Simulation summary

We ran hybrid DFT (HSE06) on vacancy-mediated S diffusion on the Si sublattice in 3C-SiC (neutral, unpaired electrons: 2) (remark: this method missed its lab check) and found that its migration energy barrier for 3D percolation is 4.72 eV. We ran DFT (r2SCAN) on Sr migration by the vacancy mechanism in HfO2 (P21/c) (monoclinic, on Hf's site, paired with a vacancy of Hf, charge -6) (remark: The guest and the vacancy have formal charges of one sign, so they may repel, and be kept together only by the definition) and found that its ΔEm for migration in the (1 0 0) plane is 3.22 eV and its upper limit of the migration energy for three-dimensional diffusion is 4.42 eV.